Simulation summary

formula  space group  method  remark  result  experiment
Al2SbAs  I-42d  r²SCAN+rVV10  -  lattice thermal conductivity along the a axis at 300 K from the Boltzmann transport equation with r2SCAN 42.81 W/mK; lattice thermal conductivity along the b axis at 300 K (BTE, r2SCAN) 42.81 W/mK; lattice thermal conductivity κ_L in the c direction at 300 K from the phonon BTE with the r2SCAN functional 39.50 W/mK; Λ at κ_cum/κ_L = 0.5 (r2SCAN phonon BTE, 300 K) 405.9 nm; average lattice thermal conductivity κ_L at 300 K without isotope scattering (Boltzmann transport equation, r2SCAN) 42.57 W/mK; four-phonon contribution to the total scattering rate of heat-carrying phonons at 300 K (BTE, r2SCAN) 14.8 %  -
BN  F-43m  r2SCAN  -  lattice thermal conductivity along the a axis at 300 K from the Boltzmann transport equation with r2SCAN 849.88 W/mK; lattice thermal conductivity along the b axis at 300 K (BTE, r2SCAN) 849.88 W/mK; lattice thermal conductivity κ_L in the c direction at 300 K from the phonon BTE with the r2SCAN functional 849.88 W/mK; Λ at κ_cum/κ_L = 0.5 (r2SCAN phonon BTE, 300 K) 316.6 nm; average lattice thermal conductivity κ_L at 300 K without isotope scattering (Boltzmann transport equation, r2SCAN) 1879.36 W/mK; four-phonon contribution to the total scattering rate of heat-carrying phonons at 300 K (BTE, r2SCAN) 1.0 %  thermal conductivity = 6 W/(cm K) (cubic, polycrystal), thermal conductivity = 740 W/(m K) (cubic, 296 K)
chalcopyrite MgSnAs2  -  r2SCAN  -  lattice thermal conductivity along the a axis at 300 K from the Boltzmann transport equation with r2SCAN 13.70 W/mK; lattice thermal conductivity along the b axis at 300 K (BTE, r2SCAN) 13.70 W/mK; lattice thermal conductivity κ_L in the c direction at 300 K from the phonon BTE with the r2SCAN functional 14.47 W/mK; Λ at κ_cum/κ_L = 0.5 (r2SCAN phonon BTE, 300 K) 295.0 nm; average lattice thermal conductivity κ_L at 300 K without isotope scattering (Boltzmann transport equation, r2SCAN) 14.24 W/mK; four-phonon contribution to the total scattering rate of heat-carrying phonons at 300 K (BTE, r2SCAN) 10.1 %  -
Cu2HgSnSe3S  Cm, No. 8  r²SCAN+rVV10  without scattering by electrons  lattice thermal conductivity along the a axis at 300 K from the Boltzmann transport equation with r2SCAN 1.65 W/mK; lattice thermal conductivity along the b axis at 300 K (BTE, r2SCAN) 1.58 W/mK; lattice thermal conductivity κ_L in the c direction at 300 K from the phonon BTE with the r2SCAN functional 1.38 W/mK; average lattice thermal conductivity κ_L at 300 K without isotope scattering (Boltzmann transport equation, r2SCAN) 1.50 W/mK; largest principal value of the r2SCAN BTE lattice thermal conductivity tensor at 300 K 1.65 W/mK  -
HgGeN2  Pna21  r2SCAN  -  lattice thermal conductivity along the a axis at 300 K from the Boltzmann transport equation with r2SCAN 4.09 W/mK; lattice thermal conductivity along the b axis at 300 K (BTE, r2SCAN) 4.54 W/mK; lattice thermal conductivity κ_L in the c direction at 300 K from the phonon BTE with the r2SCAN functional 4.50 W/mK; Λ at κ_cum/κ_L = 0.5 (r2SCAN phonon BTE, 300 K) 62.7 nm; average lattice thermal conductivity κ_L at 300 K without isotope scattering (Boltzmann transport equation, r2SCAN) 4.46 W/mK; four-phonon contribution to the total scattering rate of heat-carrying phonons at 300 K (BTE, r2SCAN) 19.0 %  -
scandium tantalum oxide ScTa3O9  P2_1/m, No. 11  r2SCAN  -  lattice thermal conductivity along the a axis at 300 K from the Boltzmann transport equation with r2SCAN 2.51 W/mK; lattice thermal conductivity along the b axis at 300 K (BTE, r2SCAN) 5.09 W/mK; lattice thermal conductivity κ_L in the c direction at 300 K from the phonon BTE with the r2SCAN functional 2.81 W/mK; Λ at κ_cum/κ_L = 0.5 (r2SCAN phonon BTE, 300 K) 10.1 nm; average lattice thermal conductivity κ_L at 300 K without isotope scattering (Boltzmann transport equation, r2SCAN) 3.47 W/mK; four-phonon contribution to the total scattering rate of heat-carrying phonons at 300 K (BTE, r2SCAN) 14.0 %  -
CdSnTeO6  P312, No. 149  r2SCAN  -  lattice thermal conductivity along the a axis at 300 K from the Boltzmann transport equation with r2SCAN 9.41 W/mK; lattice thermal conductivity along the b axis at 300 K (BTE, r2SCAN) 9.41 W/mK; lattice thermal conductivity κ_L in the c direction at 300 K from the phonon BTE with the r2SCAN functional 5.31 W/mK; Λ at κ_cum/κ_L = 0.5 (r2SCAN phonon BTE, 300 K) 37.7 nm; average lattice thermal conductivity κ_L at 300 K without isotope scattering (Boltzmann transport equation, r2SCAN) 8.21 W/mK; four-phonon contribution to the total scattering rate of heat-carrying phonons at 300 K (BTE, r2SCAN) 7.1 %  -
SrB2S4  P21/c  r2SCAN  -  lattice thermal conductivity along the a axis at 300 K from the Boltzmann transport equation with r2SCAN 1.79 W/mK; lattice thermal conductivity along the b axis at 300 K (BTE, r2SCAN) 2.04 W/mK; lattice thermal conductivity κ_L in the c direction at 300 K from the phonon BTE with the r2SCAN functional 2.85 W/mK; Λ at κ_cum/κ_L = 0.5 (r2SCAN phonon BTE, 300 K) 17.5 nm; average lattice thermal conductivity κ_L at 300 K without isotope scattering (Boltzmann transport equation, r2SCAN) 2.16 W/mK; four-phonon contribution to the total scattering rate of heat-carrying phonons at 300 K (BTE, r2SCAN) 8.3 %  -
Na2BaSi2O6  P2_1, No. 4  r2SCAN  -  lattice thermal conductivity along the a axis at 300 K from the Boltzmann transport equation with r2SCAN 0.98 W/mK; lattice thermal conductivity along the b axis at 300 K (BTE, r2SCAN) 2.17 W/mK; lattice thermal conductivity κ_L in the c direction at 300 K from the phonon BTE with the r2SCAN functional 1.26 W/mK; Λ at κ_cum/κ_L = 0.5 (r2SCAN phonon BTE, 300 K) 6.3 nm; average lattice thermal conductivity κ_L at 300 K without isotope scattering (Boltzmann transport equation, r2SCAN) 1.48 W/mK; four-phonon contribution to the total scattering rate of heat-carrying phonons at 300 K (BTE, r2SCAN) 19.0 %  -
strontium titanium oxide SrTi2O5  Pmmn, No. 59  r2SCAN  -  lattice thermal conductivity along the a axis at 300 K from the Boltzmann transport equation with r2SCAN 10.96 W/mK; lattice thermal conductivity along the b axis at 300 K (BTE, r2SCAN) 6.08 W/mK; lattice thermal conductivity κ_L in the c direction at 300 K from the phonon BTE with the r2SCAN functional 4.58 W/mK; Λ at κ_cum/κ_L = 0.5 (r2SCAN phonon BTE, 300 K) 21.7 nm; average lattice thermal conductivity κ_L at 300 K without isotope scattering (Boltzmann transport equation, r2SCAN) 7.25 W/mK; four-phonon contribution to the total scattering rate of heat-carrying phonons at 300 K (BTE, r2SCAN) 4.9 %  -
Ba2AgScO4  P4/mmm  r2SCAN  -  lattice thermal conductivity along the a axis at 300 K from the Boltzmann transport equation with r2SCAN 3.80 W/mK; lattice thermal conductivity along the b axis at 300 K (BTE, r2SCAN) 3.80 W/mK; lattice thermal conductivity κ_L in the c direction at 300 K from the phonon BTE with the r2SCAN functional 2.53 W/mK; Λ at κ_cum/κ_L = 0.5 (r2SCAN phonon BTE, 300 K) 10.9 nm; average lattice thermal conductivity κ_L at 300 K without isotope scattering (Boltzmann transport equation, r2SCAN) 3.38 W/mK; four-phonon contribution to the total scattering rate of heat-carrying phonons at 300 K (BTE, r2SCAN) 11.6 %  -
ordered Mg0.8Hg0.2S  R3m, No. 160  r²SCAN+rVV10  -  lattice thermal conductivity along the a axis at 300 K from the Boltzmann transport equation with r2SCAN 8.05 W/mK; lattice thermal conductivity along the b axis at 300 K (BTE, r2SCAN) 8.05 W/mK; lattice thermal conductivity κ_L in the c direction at 300 K from the phonon BTE with the r2SCAN functional 0.77 W/mK; Λ at κ_cum/κ_L = 0.5 (r2SCAN phonon BTE, 300 K) 17.1 nm; average lattice thermal conductivity κ_L at 300 K without isotope scattering (Boltzmann transport equation, r2SCAN) 5.81 W/mK; four-phonon contribution to the total scattering rate of heat-carrying phonons at 300 K (BTE, r2SCAN) 21.0 %  -
copper mercury aluminum sulfide CuHg2AlS4  I-4, No. 82  r²SCAN+rVV10  -  lattice thermal conductivity along the a axis at 300 K from the Boltzmann transport equation with r2SCAN 0.75 W/mK; lattice thermal conductivity along the b axis at 300 K (BTE, r2SCAN) 0.75 W/mK; lattice thermal conductivity κ_L in the c direction at 300 K from the phonon BTE with the r2SCAN functional 0.76 W/mK; Λ at κ_cum/κ_L = 0.5 (r2SCAN phonon BTE, 300 K) 19.2 nm; average lattice thermal conductivity κ_L at 300 K without isotope scattering (Boltzmann transport equation, r2SCAN) 0.76 W/mK; four-phonon contribution to the total scattering rate of heat-carrying phonons at 300 K (BTE, r2SCAN) 41.5 %  -
defect chalcopyrite HgAl2Te4  -  r²SCAN+rVV10  -  lattice thermal conductivity along the a axis at 300 K from the Boltzmann transport equation with r2SCAN 1.92 W/mK; lattice thermal conductivity along the b axis at 300 K (BTE, r2SCAN) 1.92 W/mK; lattice thermal conductivity κ_L in the c direction at 300 K from the phonon BTE with the r2SCAN functional 1.83 W/mK; Λ at κ_cum/κ_L = 0.5 (r2SCAN phonon BTE, 300 K) 82.8 nm; average lattice thermal conductivity κ_L at 300 K without isotope scattering (Boltzmann transport equation, r2SCAN) 1.91 W/mK; four-phonon contribution to the total scattering rate of heat-carrying phonons at 300 K (BTE, r2SCAN) 13.0 %  -
MgZn2Te3  Cc  r²SCAN+rVV10  -  lattice thermal conductivity along the a axis at 300 K from the Boltzmann transport equation with r2SCAN 12.14 W/mK; lattice thermal conductivity along the b axis at 300 K (BTE, r2SCAN) 11.35 W/mK; lattice thermal conductivity κ_L in the c direction at 300 K from the phonon BTE with the r2SCAN functional 12.58 W/mK; Λ at κ_cum/κ_L = 0.5 (r2SCAN phonon BTE, 300 K) 382.1 nm; average lattice thermal conductivity κ_L at 300 K without isotope scattering (Boltzmann transport equation, r2SCAN) 12.28 W/mK; four-phonon contribution to the total scattering rate of heat-carrying phonons at 300 K (BTE, r2SCAN) 21.5 %  -
MgGa2SnN4  I-42m  r2SCAN  -  lattice thermal conductivity along the a axis at 300 K from the Boltzmann transport equation with r2SCAN 67.50 W/mK; lattice thermal conductivity along the b axis at 300 K (BTE, r2SCAN) 67.50 W/mK; lattice thermal conductivity κ_L in the c direction at 300 K from the phonon BTE with the r2SCAN functional 69.71 W/mK; Λ at κ_cum/κ_L = 0.5 (r2SCAN phonon BTE, 300 K) 321.7 nm; average lattice thermal conductivity κ_L at 300 K without isotope scattering (Boltzmann transport equation, r2SCAN) 75.76 W/mK; four-phonon contribution to the total scattering rate of heat-carrying phonons at 300 K (BTE, r2SCAN) 3.0 %  -
strontium hafnium selenide Sr6HfSe8  Fm-3m, No. 225  r2SCAN  -  lattice thermal conductivity along the a axis at 300 K from the Boltzmann transport equation with r2SCAN 3.34 W/mK; lattice thermal conductivity along the b axis at 300 K (BTE, r2SCAN) 3.34 W/mK; lattice thermal conductivity κ_L in the c direction at 300 K from the phonon BTE with the r2SCAN functional 3.34 W/mK; Λ at κ_cum/κ_L = 0.5 (r2SCAN phonon BTE, 300 K) 22.9 nm; average lattice thermal conductivity κ_L at 300 K without isotope scattering (Boltzmann transport equation, r2SCAN) 3.40 W/mK; four-phonon contribution to the total scattering rate of heat-carrying phonons at 300 K (BTE, r2SCAN) 8.3 %  -
AgIn2AsTe2  I-4m2, No. 119  r2SCAN  without scattering by electrons  lattice thermal conductivity along the a axis at 300 K from the Boltzmann transport equation with r2SCAN 2.83 W/mK; lattice thermal conductivity along the b axis at 300 K (BTE, r2SCAN) 2.83 W/mK; lattice thermal conductivity κ_L in the c direction at 300 K from the phonon BTE with the r2SCAN functional 1.63 W/mK; average lattice thermal conductivity κ_L at 300 K without isotope scattering (Boltzmann transport equation, r2SCAN) 2.44 W/mK; largest principal value of the r2SCAN BTE lattice thermal conductivity tensor at 300 K 2.83 W/mK  -
BeGeAsP  Cc  r2SCAN  -  lattice thermal conductivity along the a axis at 300 K from the Boltzmann transport equation with r2SCAN 47.30 W/mK; lattice thermal conductivity along the b axis at 300 K (BTE, r2SCAN) 46.65 W/mK; lattice thermal conductivity κ_L in the c direction at 300 K from the phonon BTE with the r2SCAN functional 50.25 W/mK; Λ at κ_cum/κ_L = 0.5 (r2SCAN phonon BTE, 300 K) 408.2 nm; average lattice thermal conductivity κ_L at 300 K without isotope scattering (Boltzmann transport equation, r2SCAN) 51.90 W/mK; four-phonon contribution to the total scattering rate of heat-carrying phonons at 300 K (BTE, r2SCAN) 5.0 %  -
Li2HfN2  P-3m1  r2SCAN  -  lattice thermal conductivity along the a axis at 300 K from the Boltzmann transport equation with r2SCAN 16.26 W/mK; lattice thermal conductivity along the b axis at 300 K (BTE, r2SCAN) 16.26 W/mK; lattice thermal conductivity κ_L in the c direction at 300 K from the phonon BTE with the r2SCAN functional 6.81 W/mK; Λ at κ_cum/κ_L = 0.5 (r2SCAN phonon BTE, 300 K) 34.9 nm; average lattice thermal conductivity κ_L at 300 K without isotope scattering (Boltzmann transport equation, r2SCAN) 13.29 W/mK; four-phonon contribution to the total scattering rate of heat-carrying phonons at 300 K (BTE, r2SCAN) 6.3 %  -
magnesium cadmium telluride Mg2CdTe3  Cc, No. 9  r²SCAN+rVV10  -  lattice thermal conductivity along the a axis at 300 K from the Boltzmann transport equation with r2SCAN 4.65 W/mK; lattice thermal conductivity along the b axis at 300 K (BTE, r2SCAN) 4.32 W/mK; lattice thermal conductivity κ_L in the c direction at 300 K from the phonon BTE with the r2SCAN functional 4.68 W/mK; Λ at κ_cum/κ_L = 0.5 (r2SCAN phonon BTE, 300 K) 156.3 nm; average lattice thermal conductivity κ_L at 300 K without isotope scattering (Boltzmann transport equation, r2SCAN) 4.58 W/mK; four-phonon contribution to the total scattering rate of heat-carrying phonons at 300 K (BTE, r2SCAN) 18.0 %  -
silver gallium tin selenide AgGaSnSe4  I-4, No. 82  r²SCAN+rVV10  -  lattice thermal conductivity along the a axis at 300 K from the Boltzmann transport equation with r2SCAN 2.03 W/mK; lattice thermal conductivity along the b axis at 300 K (BTE, r2SCAN) 2.03 W/mK; lattice thermal conductivity κ_L in the c direction at 300 K from the phonon BTE with the r2SCAN functional 2.28 W/mK; Λ at κ_cum/κ_L = 0.5 (r2SCAN phonon BTE, 300 K) 64.5 nm; average lattice thermal conductivity κ_L at 300 K without isotope scattering (Boltzmann transport equation, r2SCAN) 2.13 W/mK; four-phonon contribution to the total scattering rate of heat-carrying phonons at 300 K (BTE, r2SCAN) 18.6 %  -
Th2C2Te  C2/c  r2SCAN  without scattering by electrons; metallic, and in good metals electrons carry most of the heat; the lattice part leaves out scattering by electrons, so may be too high  lattice thermal conductivity along the a axis at 300 K from the Boltzmann transport equation with r2SCAN 4.80 W/mK; lattice thermal conductivity along the b axis at 300 K (BTE, r2SCAN) 5.92 W/mK; lattice thermal conductivity κ_L in the c direction at 300 K from the phonon BTE with the r2SCAN functional 5.91 W/mK; average lattice thermal conductivity κ_L at 300 K without isotope scattering (Boltzmann transport equation, r2SCAN) 5.77 W/mK; largest principal value of the r2SCAN BTE lattice thermal conductivity tensor at 300 K 6.05 W/mK  -
Ga2GeS  I-42d, No. 122  r2SCAN  -  lattice thermal conductivity along the a axis at 300 K from the Boltzmann transport equation with r2SCAN 9.34 W/mK; lattice thermal conductivity along the b axis at 300 K (BTE, r2SCAN) 9.34 W/mK; lattice thermal conductivity κ_L in the c direction at 300 K from the phonon BTE with the r2SCAN functional 9.41 W/mK; Λ at κ_cum/κ_L = 0.5 (r2SCAN phonon BTE, 300 K) 108.5 nm; average lattice thermal conductivity κ_L at 300 K without isotope scattering (Boltzmann transport equation, r2SCAN) 9.52 W/mK; four-phonon contribution to the total scattering rate of heat-carrying phonons at 300 K (BTE, r2SCAN) 7.8 %  -
zinc-blende BePo  F-43m  r²SCAN+rVV10  -  lattice thermal conductivity along the a axis at 300 K from the Boltzmann transport equation with r2SCAN 53.77 W/mK; lattice thermal conductivity along the b axis at 300 K (BTE, r2SCAN) 53.77 W/mK; lattice thermal conductivity κ_L in the c direction at 300 K from the phonon BTE with the r2SCAN functional 53.77 W/mK; Λ at κ_cum/κ_L = 0.5 (r2SCAN phonon BTE, 300 K) 165.9 nm; average lattice thermal conductivity κ_L at 300 K without isotope scattering (Boltzmann transport equation, r2SCAN) 53.77 W/mK; four-phonon contribution to the total scattering rate of heat-carrying phonons at 300 K (BTE, r2SCAN) 13.3 %  -
Zn2PN3  Cmc21  r2SCAN  -  lattice thermal conductivity along the a axis at 300 K from the Boltzmann transport equation with r2SCAN 29.53 W/mK; lattice thermal conductivity along the b axis at 300 K (BTE, r2SCAN) 26.96 W/mK; lattice thermal conductivity κ_L in the c direction at 300 K from the phonon BTE with the r2SCAN functional 33.69 W/mK; Λ at κ_cum/κ_L = 0.5 (r2SCAN phonon BTE, 300 K) 340.2 nm; average lattice thermal conductivity κ_L at 300 K without isotope scattering (Boltzmann transport equation, r2SCAN) 31.48 W/mK; four-phonon contribution to the total scattering rate of heat-carrying phonons at 300 K (BTE, r2SCAN) 5.3 %  -
lithium platinum oxide Li2PtO2  Immm, No. 71  r2SCAN  -  lattice thermal conductivity along the a axis at 300 K from the Boltzmann transport equation with r2SCAN 26.48 W/mK; lattice thermal conductivity along the b axis at 300 K (BTE, r2SCAN) 7.26 W/mK; lattice thermal conductivity κ_L in the c direction at 300 K from the phonon BTE with the r2SCAN functional 9.17 W/mK; Λ at κ_cum/κ_L = 0.5 (r2SCAN phonon BTE, 300 K) 28.1 nm; average lattice thermal conductivity κ_L at 300 K without isotope scattering (Boltzmann transport equation, r2SCAN) 14.43 W/mK; four-phonon contribution to the total scattering rate of heat-carrying phonons at 300 K (BTE, r2SCAN) 13.1 %  -
GaAlP2  P-4m2  r2SCAN  -  lattice thermal conductivity along the a axis at 300 K from the Boltzmann transport equation with r2SCAN 57.28 W/mK; lattice thermal conductivity along the b axis at 300 K (BTE, r2SCAN) 57.28 W/mK; lattice thermal conductivity κ_L in the c direction at 300 K from the phonon BTE with the r2SCAN functional 43.36 W/mK; Λ at κ_cum/κ_L = 0.5 (r2SCAN phonon BTE, 300 K) 326.4 nm; average lattice thermal conductivity κ_L at 300 K without isotope scattering (Boltzmann transport equation, r2SCAN) 54.12 W/mK; four-phonon contribution to the total scattering rate of heat-carrying phonons at 300 K (BTE, r2SCAN) 5.7 %  -
Ag2Al2Te3Se  C2, No. 5  r²SCAN+rVV10  -  lattice thermal conductivity along the a axis at 300 K from the Boltzmann transport equation with r2SCAN 1.11 W/mK; lattice thermal conductivity along the b axis at 300 K (BTE, r2SCAN) 1.11 W/mK; lattice thermal conductivity κ_L in the c direction at 300 K from the phonon BTE with the r2SCAN functional 1.20 W/mK; Λ at κ_cum/κ_L = 0.5 (r2SCAN phonon BTE, 300 K) 29.8 nm; average lattice thermal conductivity κ_L at 300 K without isotope scattering (Boltzmann transport equation, r2SCAN) 1.11 W/mK; four-phonon contribution to the total scattering rate of heat-carrying phonons at 300 K (BTE, r2SCAN) 24.8 %  -
wurtzite-stannite copper zinc silicon selenide  -  r2SCAN  -  lattice thermal conductivity along the a axis at 300 K from the Boltzmann transport equation with r2SCAN 4.99 W/mK; lattice thermal conductivity along the b axis at 300 K (BTE, r2SCAN) 4.36 W/mK; lattice thermal conductivity κ_L in the c direction at 300 K from the phonon BTE with the r2SCAN functional 5.44 W/mK; Λ at κ_cum/κ_L = 0.5 (r2SCAN phonon BTE, 300 K) 167.7 nm; average lattice thermal conductivity κ_L at 300 K without isotope scattering (Boltzmann transport equation, r2SCAN) 4.98 W/mK; four-phonon contribution to the total scattering rate of heat-carrying phonons at 300 K (BTE, r2SCAN) 12.0 %  -
LiBaB3S6  Cc, No. 9  r²SCAN+rVV10  -  lattice thermal conductivity along the a axis at 300 K from the Boltzmann transport equation with r2SCAN 0.76 W/mK; lattice thermal conductivity along the b axis at 300 K (BTE, r2SCAN) 0.72 W/mK; lattice thermal conductivity κ_L in the c direction at 300 K from the phonon BTE with the r2SCAN functional 0.44 W/mK; Λ at κ_cum/κ_L = 0.5 (r2SCAN phonon BTE, 300 K) 15.8 nm; average lattice thermal conductivity κ_L at 300 K without isotope scattering (Boltzmann transport equation, r2SCAN) 0.64 W/mK; four-phonon contribution to the total scattering rate of heat-carrying phonons at 300 K (BTE, r2SCAN) 35.0 %  -
AlSe  R3m  r²SCAN+D4  -  lattice thermal conductivity along the a axis at 300 K from the Boltzmann transport equation with r2SCAN 36.76 W/mK; lattice thermal conductivity along the b axis at 300 K (BTE, r2SCAN) 36.76 W/mK; lattice thermal conductivity κ_L in the c direction at 300 K from the phonon BTE with the r2SCAN functional 1.73 W/mK; four-phonon contribution to the total scattering rate of heat-carrying phonons at 300 K (BTE, r2SCAN) 10.2 %; Λ at κ_cum/κ_L = 0.5 (r2SCAN phonon BTE, 300 K) 102.5 nm; average lattice thermal conductivity κ_L at 300 K without isotope scattering (Boltzmann transport equation, r2SCAN) 28.45 W/mK  -